Formula; Symmetry; Case; Functional; Result; expt.
VTiNbS₆; Cm; -1.5% uniaxial deformation along [010]; rev-vdW-DF2; "unit-cell parameter a 17.09 Å; lattice parameter b 3.228 Å; c-axis length 6.235 Å; density ρ 3.890 g/cm³; mean nearest-neighbor separation 2.407 Å; minimum distance from Ti to its nearest neighbors 2.402 Å"; -
CsRb₃P₂Br₁₀; Pmm2; P = 1 GPa; r2SCAN+D3(BJ); volume 33.2 Å^3/atom; -
PbCdTe₂; P3m1; -; HSE06@PBE; calculated smallest direct gap 1.913 eV; -
Ni12AlAs3; P4/mmm; -; HSE06; formation energy per atom -0.21 eV atom⁻¹; -
cristobalite-type germania; P4₁2₁2; -; r2SCAN; incompressibility 20 GPa; GeO2 (rutile type, P42/mnm): bulk modulus = 265 GPa (K' fixed at 4, high-pressure X-ray diffraction)
Ti₂PbN; R3̄m; -; PET-MAD-S 1.6 (machine-learned potential); "Voigt–Reuss–Hill shear modulus 45.54 GPa; Hill-averaged Young's modulus 120.2 GPa; c11 190.1 GPa; c12 107.2 GPa; c13 60.84 GPa; c33 172.0 GPa"; -
La₄PtO₈; Cmmm; -; PBEsol; formation energy per atom -2.74 eV atom⁻¹; -
La₂ScGaO₆; C2/m; in the unit cell of La₂ScAlO₆; PBEsol; orientationally averaged effective hole mass (harmonic average) 1.217 m₀; -